Calculated properties

[r2SCAN] orthorhombic NbW4Mo (0 1 0) (Amm2), 4.7 Å thick film: average DOS within approximately ±0.2 eV of the Fermi level = 0.642 states/eV per atom
[r2SCAN] trigonal SrMg5P4 (11-20) (P-3m1), 4.2 Å thick film: computed minimum vertical band gap = 1.783 eV
[r2SCAN] rhombohedral Ba2LaTaO6 (R-3), Ir dopant on a Ta site, site fraction 1/4: length of lattice vector a = 6.138 Å, c-axis lattice parameter = 14.78 Å, mean dopant-site bond length (CN = 6) = 1.974 Å, relative change in mean atomic volume = -0.749 %
[SevenNet-l3i5 (machine-learned potential)] tetragonal Sr2Zn4GeSi3 (P-4m2), neutral interstitial H, 30-atom supercell, elemental reference states: defect formation energy = 0.4 eV
[HISS+SOC] monoclinic LaInO3 (0 1 0) (P2_1/m), 4.1 Å thick film: electron affinity χ = 2.0 eV
[r2SCAN] PtGaSi (F-43m), Cu substituting for Si, 1 in 8: average DOS within approximately ±0.4 eV of the Fermi level = 0.366 states/eV per atom
[r2SCAN+D3(BJ)] NbWS2Se2 (Cm), neutral Cu interstitial, 24-atom cell: average DOS within approximately ±0.4 eV of the Fermi level = 0.339 states/eV per atom
[PBEsol] PtSe2Br2, neutral vacant Br site in a sheet, 20-atom supercell (remark: doubtful): ionization energy = 5.9 eV
[r2SCAN+D3(BJ)] orthorhombic Cu2AlTeSe2 (Cmc2_1): V/N = 23 Å^3/atom
[GAM] monoclinic Cd2ZnTe3 (C2): CBM effective mass = 0.07 mₑ
[EV93] MoTe2 (P-6m2), sheet, 2 layers: CBM effective mass = 0.54 mₑ
[PBEsol] tetragonal ScRhPtSn (1 0 0) (I-4m2), 8.4 Å thick film: surface energy σ = 1.6 J m⁻²
[rVV10] monoclinic TaWMo2Se8 (Cm), Nb dopant on a Mo site (site 1 of 2), site fraction 1/4: average DOS within approximately ±0.4 eV of the Fermi level = 0.508 states/eV per atom
[r2SCAN] tetragonal Sc5PSe4 (I4/m), I dopant on a Se site, site fraction 1/12: length of lattice vector a = 8.693 Å, c-axis lattice parameter = 5.443 Å, mean dopant-site bond length (CN = 6) = 2.982 Å, relative change in mean atomic volume = 2.018 %
[r2SCAN] cubic Sc3SiC (Pm-3m), neutral vacant Sc site, 40-atom supercell, elemental reference states: defect formation energy = 2.4 eV
[HSE06] orthorhombic TaPd6Cu5 (0 1 0) (Cmmm), 11.8 Å thick film: computed VBM–CBM gap = 0.0 eV